Simulation summary

| Crystal | Case | Method | Remark | ΔE vs. Pca2_1 [meV per formula unit] |
|---|---|---|---|---|
| monoclinic (P21/c) ZrO2 with Al on 12.5% of the cation sites and compensating vacancies on 3.12% of the O sites, with the dopants filling adjacent cation planes in turn, normal to the polar phase's a axis | unstrained Zr28Al4O62 supercell | r2SCAN+rVV10 | not checked against measurements; the polar phase is strongly distorted | -46.2 |
| t-phase Hf0.5Zr0.5O2 (space group P42/nmc) with 6.25 cation% Ba and 12.5 cation% Nb | stress-free, Hf13Zr13Nb4Ba2O64 SQS supercell, one configuration | r²SCAN | the same calculation in r2SCAN+rVV10 missed its lab check; the tetragonal cell is distorted, and is tetragonal only on average | -6.0 |